DFT results

We ran transition-state theory on ωB97M(2)//PBE0-D3(BJ) on the gas-phase reaction Ti(NEtMe)4 + H2S → Ti(NEtMe)3(SH) + HNEtMe (remark: not checked against measurements; a lower saddle may have been missed; the barrier from the reactants' complex may be much higher) and found that its decadic logarithm of the rate per molecule (s⁻¹) at T = 200 °C with 100 Pa of the co-reactant is 0.4, its decadic logarithm of the rate per molecule (s⁻¹) at T = 300 °C with 100 Pa of the co-reactant is 0.6 and its decadic logarithm of the rate per molecule (s⁻¹) at T = 400 °C with 100 Pa of the co-reactant is 0.8. We ran HSE06-D3(BJ)//r2SCAN+rVV10 on the etch step (*O)SiF3 + HBr(g) → *OH + SiBrF3(g) (HBr breaking the last Si-O back bond; once the site has reacted with 1 HF) on OH-terminated α-quartz SiO$_2$(0001) (geminal silanols, 9.7 OH/nm²) (supercell cross-section 1.44 nm²) and found that its computed HOMO–LUMO gap of the thin slab before the step, including surface states is 7.45 eV, its slab HOMO energy vs. vacuum before the reaction step is -9.12 eV, its E$_{LUMO}$ − E$_{vac}$ of the slab before reaction is -1.66 eV, its computed gap between the highest occupied and lowest unoccupied levels of the thin slab at the TS, including surface states is 6.33 eV, its computed gap between the highest occupied and lowest unoccupied levels of the thin slab, surface states included, after the step and loss of any gaseous product is 7.41 eV and its highest occupied eigenvalue of the reacted slab, referenced to the vacuum level, with no gas-phase products present is -9.05 eV. We ran HSE06 on r2SCAN geometries on an O atom (bonded to 4 In; 3.73 Å from the defect) at an O vacancy (charge 0; the missing O was bonded to 4 In; nearest metals In at 1.8 Å, In at 2.2 Å, In at 2.3 Å, In at 2.5 Å and In at 3.7 Å) in amorphous In-Ga-Zn oxide (In:Ga:Zn = 5:1:3) (remark: such values missed their lab check; a learned potential made the glass) and found that its oxygen-17 quadrupolar coupling C_Q is 0.95 MHz. When randomly distributed substitutional Si on Ti sites in TiSi$_2$ (Cmcm) (concentration 18% on the titanium sublattice, 6.1 per 100 sites overall) is calculated with PBEsol (remark: many defects may have changed form on relaxing), the Fermi-level DOS per atom is 0.31 states/(eV atom).